Calculated properties

Within WC, Cd4SrO5 (space group I4/m) is found to have a hole effective mass (harmonic mean over directions) of 1.213 m0, a Hill shear modulus of 58.56 GPa, a Young's modulus E in the Hill approximation of 154.1 GPa, an elastic stiffness coefficient c11 of 233.4 GPa and an elastic stiffness coefficient c12 of 107.1 GPa.
CsNa2SbO4 (space group I-42m) was studied in r²SCAN+D3(BJ) (remark: doubtful), where its hole effective mass (harmonic mean over directions) equals 1.763 m0.
Within DFT-PBEsol, BiMgTl (space group #216) (remark: doubtful) is found to have a hole effective mass (harmonic mean over directions) of 0.108 m0.
Within r²SCAN+D3(BJ), AsRbZn (space group #194) is found to have a hole effective mass (harmonic mean over directions) of 0.138 m0.
Within DFT (LDA), Cd4ZnSeTe4 (space group I-4m2) is found to have a hole effective mass (harmonic mean over directions) of 0.143 m0.
Within DFT-PBEsol, MgNOSc (space group #51) is found to have a hole effective mass (harmonic mean over directions) of 0.552 m0, a Hill shear modulus of 62.12 GPa, a Young's modulus E in the Hill approximation of 162.7 GPa, a ν (Hill average) of 0.310 and a polycrystalline longitudinal sound velocity of 8.186 km/s.
Within BEEF-vdW, Cd2HgAsI3 (space group Pm) is found to have a hole effective mass (harmonic mean over directions) of 0.560 m0.
Within DFT-r2SCAN, BaCa3Se4 (space group #123) is found to have a hole effective mass (harmonic mean over directions) of 0.451 m0.
Within BEEF-vdW, LiMg3O4Rb (space group #8) (remark: doubtful) is found to have a hole effective mass (harmonic mean over directions) of 5.154 m0.
Ga2MgO6Sn (space group #146) was studied in EV93, where its hole effective mass (harmonic mean over directions) equals 1.768 m0.
Within DFT (LDA), Ca3O8Ta2 (space group #166) (remark: doubtful) is found to have a hole effective mass (harmonic mean over directions) of 2.574 m0.
Within DFT-PBEsol, Cd6S5Se (space group #189) (remark: doubtful) is found to have a hole effective mass (harmonic mean over directions) of 0.441 m0.